B3LYP predicts that a cadmium substitutional on zinc (site 3 of 8) in Zn2SSe [P1] (1-in-16 replacement) has a calculated largest gap near E_F of 2.684 eV and a calculated E_LUMO − E_HOMO of 2.684 eV.
r2SCAN meta-GGA gives Hf3VN (hafnium vanadium nitride) [Cmcm] a DOS within ~0.4 eV of E_F of 0.977 states/eV per atom, a G_Hill of 70.05 GPa, a Hill-averaged Young's modulus of 183.4 GPa, a Hill-averaged Poisson ratio of 0.309, a polycrystalline longitudinal sound velocity of 4.575 km/s and a shear sound speed (polycrystalline) of 2.405 km/s.
r2SCAN meta-GGA gives the Co-Pt-Cu compound CoPt2Cu2 [R-3m] (remark: without LO-TO splitting) a top zone-centre optical mode of 256 cm^-1.
GGA-PBEsol predicts that the (101) surface plane of BaFe2Si2 (barium iron silicide) [I4/mmm] (slab thickness = 7.6 Å) has a surface energy per unit area of 1.17 J m-2.